Task: estimate the r2SCAN result for an In atom (bonded to 5 O; 3.84 Å from the defect) at an O vacancy holding one H (charge -1; as H on metal; the missing O was bonded to 2 In and 1 Ga; nearest metals In at 1.6 Å, Ga at 1.8 Å, In at 2.2 Å, In at 3.5 Å and In at 3.5 Å) in a-In-Ga-O (cation ratio In:Ga = 2:1) (remark: not checked against measurements; a learned potential made the glass; it may ionize in a larger cell; metals trap two of the electrons, and in HSE06 such forms are almost never as stable as charge +1; without the cell's charged background, about 0.2 eV higher per unit of positive charge; with the core hole its sign may differ).
Answer: initial-state In 1s core-level binding energy shift relative to the In average in the defect-free film 0.00 eV and initial-state contribution to the In 1s binding energy shift, referenced to the same atom with no defect present -0.08 eV

Q: What does r2SCAN give for an In atom (with a share of the trapped electrons; neighbours O at 2.11, 2.19, 2.20 and 2.22 Å; nearest metal In at 2.96 Å; 1.9 Å from the defect) at an O vacancy (charge 0; the missing O was bonded to 4 In; nearest metals In at 1.8 Å, In at 1.9 Å, In at 1.9 Å, In at 3.6 Å and In at 3.7 Å) in amorphous multicomponent oxide with In, Ga and Zn cations in a mole ratio of 5:1:3 (remark: not checked against measurements; a learned potential made the glass; with the core hole its sign may differ)?
A: The initial-state In 1s core-level binding energy shift relative to the In average in the defect-free film is 0.43 eV and the initial-state contribution to the In 1s binding energy shift, referenced to the same atom with no defect present is 0.66 eV.